Simulation summary

| compound | case | method | result |
|---|---|---|---|
| gas-phase insertion transition state [W(CH3)6···SiCl2]‡ leading to W(SiCl2CH3)(CH3)5 | singlet PES | ωB97X-V | breaking W–C bond length 2.17 Å; MBO of the breaking W–C bond 1.02; forming W–Si bond length 3.35 Å; Mayer bond index for the forming W-Si bond 0.25; forming Si–C bond length 2.91 Å; Mayer bond index for the forming Si-C bond 0.09 |
| the gas-phase ligand exchange WH(CH3)5 + SiH4 → WH2(CH3)4 + SiH3CH3 | - | ωB97X-D3(BJ) | first reactant's reacting W–C bond length 2.13 Å; Mayer bond order of the reacting W-C bond in the first reactant 1.08; W Hirshfeld charge (first reactant) 0.58 e; Si–H interatomic distance for the bond undergoing reaction in the second reactant 1.48 Å; Mayer bond order in reactant 2 of the Si–H bond involved in the reaction 0.96; Hirshfeld charge on Si in the second reactant 0.29 e |